BaSrV₄Mo₂O₁₆ (space group #12) by SevenNet-0 (machine-learned potential) (remark: doubtful: the cell and its end members may not have kept one structure) → ΔE_mix vs. P3̄m1 BaV₂MoO₈ and P3̄m1 SrV₂MoO₈ -1.156 meV/atom